Computed values

Q: What does HSE give for Au on In's site in zinc-blende InP (space group F-43m) (charge +1, spin 3/2, about Td symmetry, nucleus: In with 4 P at 2.56 Å, 7.24 Å from the atom with the most spin, mean of 12 alike) (remark: the ground state is unsure; the isotropic part lacks core polarization)?
A: The indium-115 isotropic HFC constant is -1.82 MHz and the axial component of the ¹¹⁵In hyperfine tensor, (A∥ − a_iso)/2 is 0.50 MHz.